sandwich of non-crystalline SiO2 between molybdenum (110) slabs enriched in oxygen by 1.8 atoms per nm², O atom (bonded to 1 B at 1.39 Å, 1 Si at 1.64 Å and 1 Mo at 2.38 Å; bonded to the added B; 2.3 Å into the amorphous SiO2 from the electrode's outer plane) at interstitial B (1.7 Å into the amorphous SiO2 from the electrode's outer plane) in a stack / r2SCAN ΔSCF (remark: atoms' shifts narrowly missed their lab check; one small model of the interface; the stack has a lower, rebuilt form; includes a wider rearrangement of the stack; the shift's zero is unsure by a few tenths of an eV) / core-level O 1s binding-energy shift (relative to the mean line 3 to 5.5 Å from the metal in the amorphous SiO2 without the defect) 0.07 eV
ZnSe, phosphorus substitutional on selenium (P_Se), μ_tot(q = 0) = 1 μB, μ_tot(q = -1) = 0 μB / HISS / mass-weighted displacement ΔQ between the charge states (0/-1) 3.01 amu^½ Å / largest displacement of an atom between the charge states (0/-1) 0.25 Å